{"compound": "HfZrO4", "space_group": "Cmmm", "system": "Pt on Hf's site", "method": "DD-RSH-CAM", "remark": "spin-orbit coupling matters here, and is left out; less sure for a partly filled d or f shell; a charge may not be stable", "(-1/0) thermodynamic transition level above the valence band edge [eV]": 3.81, "(-1/0) thermodynamic transition level below the conduction band edge [eV]": 2.71, "(-2/-1) thermodynamic transition level above the valence band edge [eV]": 4.05, "(-2/-1) thermodynamic transition level below the conduction band edge [eV]": 2.47}
{"compound": "monoclinic hafnium(IV) oxide", "space_group": "P2_1/c, #14", "system": "Si-W pair (SiHf–WHf), net magnetization 1 μB (q = -1), 2 μB (q = -2), metastable geometry for q = -2", "method": "HISS", "remark": "may be a broken-symmetry spin state; this method missed its lab check", "(-2/-1) thermodynamic transition level above the valence band edge [eV]": 5.84, "(-2/-1) thermodynamic transition level below the conduction band edge [eV]": 0.74}
{"compound": "MgZnSe2", "space_group": "P-4m2", "system": "Sb on Zn's site, an ordered alloy", "method": "DD-RSH-CAM", "(-1/0) thermodynamic transition level above the valence band edge [eV]": 2.99, "(-1/0) thermodynamic transition level below the conduction band edge [eV]": 0.76}
{"compound": "zircon (ZrSiO4)", "system": "La-Y pair (LaZr–YZr), ground-state structure at each charge state q", "method": "DD-r2SCAN", "remark": "not checked against measurements", "(0/+1) thermodynamic transition level above the valence band edge [eV]": 0.84, "∂(ε(+1/0) − E_VBM)/∂P [meV/GPa]": -3, "∂(E_CBM − ε(+1/0))/∂P [meV/GPa]": 30}
{"compound": "zirconium(IV) oxide", "space_group": "Pca2_1, #29", "system": "Co interstitial defect (Co_{i})", "method": "DD-RSH-CAM", "remark": "a lower state may be missing; less sure for a partly filled d or f shell; this method missed its lab check", "(-2/0) thermodynamic transition level above the valence band edge [eV]": 5.71, "(-2/0) thermodynamic transition level below the conduction band edge [eV]": 0.77}
{"compound": "wurtzite AlN", "space_group": "P63mc", "system": "Hf on Al's site next to Hf on Al's site, in its lowest form at each charge", "method": "r²SCAN", "remark": "the spin is unsure; not checked against measurements", "(-1/0) thermodynamic transition level above the valence band edge [eV]": 4.45, "∂(ε(0/-1) − E_VBM)/∂P [meV/GPa]": 17, "∂(E_CBM − ε(0/-1))/∂P [meV/GPa]": 26}
{"compound": "hexagonal lanthanum sesquioxide", "system": "Zr-H pair (Zr_{La}–H_{i}), ground-state structure at each charge state q", "method": "HSE", "remark": "not checked against measurements", "(0/+2) thermodynamic transition level above the valence band edge [eV]": 3.36, "∂(ε(+2/0) − E_VBM)/∂P [meV/GPa]": 0, "∂(E_CBM − ε(+2/0))/∂P [meV/GPa]": 5}